| compound | symmetry | system | method | average DOS within approximately ±0.2 eV of the Fermi level [states/eV per atom] | spin polarization around the Fermi energy [%] | maximum site-projected spin moment [Bohr magnetons] | strain energy Es [meV atom⁻¹] | σ (uniaxial, tension positive) [GPa] |
|---|---|---|---|---|---|---|---|---|
| MoVS₃Se | P3m1, No. 156 | under uniaxial strain of +1.5% in the [11̄00] direction, other dimensions fixed | PBE+D3(BJ) | 0.231 | -36.48 | 0.746 | 2.118 | 2.783 |